Calculated properties

| formula | symmetry | functional | orientationally averaged effective hole mass (harmonic average) [m_e] |
|---|---|---|---|
| copper tantalum niobium oxide (Cu2TaNbO6) | R-3 | DFT (PBEsol) | 2.678 |